Task: estimate the HSE06-D3//r2SCAN+rVV10 result for N2O on an unpassivated Si0.5Ge0.5(100) film surface, buckled dimers, primitive (2×2) reconstruction (coverage 0.82 per nm², reacted: split into N2 (unbound) and O (on Si), 1 N-O bond opened) (remark: the same calculation in r2SCAN+rVV10 missed its lab check; one random arrangement of the alloy; other products may be lower).
Answer: reactive adsorption energy from the gas (negative if exothermic) -4.35 eV

Q: What does RPBE-D3//r2SCAN+rVV10 give for GaEt3 adsorbed on hydroxylated wurtzite ZnO(0001), with 5.6 bridging OH per nm² (coverage 0.92 per nm², reacted: split into GaC4H10 (on O) and C2H5 (on Zn), 1 Ga-C bond opened) (remark: not checked against measurements; the slab has an unscreened polarization field; other products may be lower)?
A: The reactive adsorption energy from the gas (negative if exothermic) is -2.48 eV.

Task: estimate the RPBE-D3//r2SCAN+rVV10 result for HfCl4 adsorbed on hydroxylated m-HfO2(-111), 2.3 terminal + 2.3 bridging OH nm⁻² (coverage 0.76 per nm², reacted: split into HfCl3 (on Hf and O) and Cl (on Hf), 1 Hf-Cl bond opened) (remark: not checked against measurements; other products may be lower).
Answer: reactive adsorption energy from the gas (negative if exothermic) -2.23 eV

Task: estimate the HSE06-D3//r2SCAN+rVV10 result for HfCl4 adsorbed on the clean β-Ga2O3(010) surface (coverage 0.73 per nm², reacted: split into HfCl3 (on Ga and O) and Cl (on Ga), 1 Hf-Cl bond opened) (remark: not checked against measurements; the surface is metastable, as it has a lower form; other products may be lower).
Answer: reactive adsorption energy from the gas (negative if exothermic) -4.68 eV

Task: estimate the vdW-DF2 result for W(CO)6 on Ru(0001) precovered with 0.25 ML O in hcp sites, (2×2) cell (coverage 0.99 per nm², reacted: split into WC5O5 (on Ru) and CO (on Ru), 1 W-C bond opened) (remark: not checked against measurements; other products may be lower).
Answer: reactive adsorption energy from the gas (negative if exothermic) -1.14 eV

Q: What does ωB97M-V//r2SCAN+rVV10 give for NO on mono-F-terminated Si(100)-(2×1), both dimer atoms carrying one F each (coverage 0.85 per nm², reacted: its N on 2 Si, its O on 1 Si, inserted into a surface bond, and in the surface 2 Si-Si bonds opened) (remark: not checked against measurements; other products may be lower)?
A: The reactive adsorption energy from the gas (negative if exothermic) is -1.91 eV.

Task: estimate the rev-vdW-DF2//r2SCAN+rVV10 result for Zr(NMe2)4 adsorbed on amorphous InGaZnO4 with 6.9 OH per nm² (coverage 0.86 per nm², reacted: ZrC8H25N4 (with H from the surface, on Ga and O)) (remark: not checked against measurements; one small patch, and a learned potential made the glass; the surface is metastable, as it has a lower form; other products may be lower).
Answer: reactive adsorption energy from the gas (negative if exothermic) -3.36 eV

Task: estimate the rev-vdW-DF2//r2SCAN+rVV10 result for Cl2 adsorbed on α-cristobalite SiO2(101) with 4.9 Si-CH3 per nm² (coverage 0.61 per nm², reacted: split into CH3Cl (with CH3 from the surface, unbound) and Cl (on Si), 1 Cl-Cl bond opened) (remark: not checked against measurements; other products may be lower).
Answer: reactive adsorption energy from the gas (negative if exothermic) -2.20 eV

Q: What does r2SCAN+rVV10 give for the silylating agent trimethylchlorosilane adsorbed on unpassivated molybdenum (110) (coverage 0.89 per nm², reacted: split into SiC3H9 (on Mo) and Cl (on Mo), 1 Si-Cl bond opened) (remark: this method missed its lab check; other products may be lower)?
A: The reactive adsorption energy from the gas (negative if exothermic) is -2.64 eV.

Q: What does vdW-DF2 give for ruthenocene on clean Ir(111) (coverage 0.98 per nm², reacted: split into RuC10H8 (on Ir) and 2 × H (on Ir), 2 C-H bonds opened) (remark: the same calculation in r2SCAN+rVV10 missed its lab check; other products may be lower)?
A: The reactive adsorption energy from the gas (negative if exothermic) is -0.73 eV.

Task: estimate the vdW-DF2 result for Zr(NEtMe)4 adsorbed on TiN(111), with a full layer of O in the places of the next N, and H on one O in three (coverage 0.62 per nm², reacted: ZrC12H35N4 (with H3 from the surface, on O)) (remark: not checked against measurements; an idealized termination; other products may be lower).
Answer: reactive adsorption energy from the gas (negative if exothermic) -2.74 eV

Task: estimate the RPBE-D3//r2SCAN+rVV10 result for adsorbed H2S on bare amorphous Al2O3 (coverage 0.90 per nm², reacted: split into SH (on Al) and H (on O), 1 S-H bond opened) (remark: not checked against measurements; one small patch, and a learned potential made the glass; other products may be lower).
Answer: reactive adsorption energy from the gas (negative if exothermic) -1.60 eV

Task: estimate the rev-vdW-DF2 result for SiHCl3 adsorbed on clean cubic TaN(100) (distorted) (coverage 0.65 per nm², reacted: split into SiHCl2 (on Ta) and Cl (on Ta), 1 Si-Cl bond opened) (remark: the same calculation in r2SCAN+rVV10 missed its lab check; the thin slab distorts; the surface is metastable, as it has a lower form; other products may be lower).
Answer: reactive adsorption energy from the gas (negative if exothermic) -3.39 eV

Task: estimate the RPBE-D3//r2SCAN+rVV10 result for the PCl3/monoclinic ZrO2(-111) adsorption system, bare surface (coverage 0.75 per nm², reacted: split into PCl2 (on O and Zr) and Cl (on Zr), 1 P-Cl bond opened) (remark: not checked against measurements; other products may be lower).
Answer: reactive adsorption energy from the gas (negative if exothermic) -2.28 eV

Task: estimate the rev-vdW-DF2//r2SCAN+rVV10 result for ZnEt2 adsorbed on hydroxylated bixbyite In2O3(111), with 3.4 bridging OH per nm² (coverage 0.56 per nm², reacted: split into ZnC2H5 (on O) and C2H5 (on O), 1 Zn-C bond opened) (remark: not checked against measurements; electrons probably enter the slab's conduction band, so it's sensitive to the cell and method; other products may be lower).
Answer: reactive adsorption energy from the gas (negative if exothermic) -1.94 eV

Task: estimate the HSE06-D3//r2SCAN+rVV10 result for InMe3 adsorbed on bare GaN(10-10) (coverage 1.01 per nm², reacted: split into InCH3 (on Ga and N), CH3 (on N) and CH3 (on Ga), 2 In-C bonds opened) (remark: not checked against measurements; other products may be lower).
Answer: reactive adsorption energy from the gas (negative if exothermic) -3.69 eV